[HSEsol] Sr2CaNBi (P4/mmm): calculated Eg = 0.56 eV
[HSE06] silver fluoride (Ag2F3) (R-3c), initialized in the R-3 phase (remark: doubtful: the run may have ended in a false, metastable or unconverged electronic or spin state): calculated Eg = 0.00 eV
[evGW0@PBEsol] Ag6SO6 (R-3): calculated lowest direct band-gap energy E_dir = 1.320 eV
[mBEEF] NaBiS2 (sodium bismuth sulfide) (R3m), R3m ordering, 55% unlike pairs (remark: doubtful: it includes the strain energy of another functional's geometry): E_f = -0.75 eV atom⁻¹
[LDA] In5Ga3As5Sb3 (R3m) (remark: doubtful: it includes the strain energy of another functional's geometry): E_f = -0.14 eV atom⁻¹
[rVV10] UO3 (P6/mmm): harmonic mean of the directional hole effective masses = 0.874 m0, isotropic shear modulus μ (Hill approximation) = 32.46 GPa, Hill Young's modulus EH = 92.25 GPa, elastic stiffness c11 = 278.4 GPa, elastic stiffness c12 = 275.2 GPa
[MACE-MPA-0 (machine-learned potential)] intermetallic Y3Pd2Mg7 (R-3m) (remark: without LO-TO splitting): ω_max(Γ) = 325 cm⁻¹
[MEAM (force field)] intermetallic Pt2Al3 (P-3m1) (remark: without LO-TO splitting): ω_max(Γ) = 457 cm⁻¹